Simulation summary

MgBeSe2 (P3m1) by PBEsol => mean atomic volume 21 A^3/atom
GdYNb<sub>2</sub>O<sub>8</sub> (I-4m2, #119) by r²SCAN => mean atomic volume 15 A^3/atom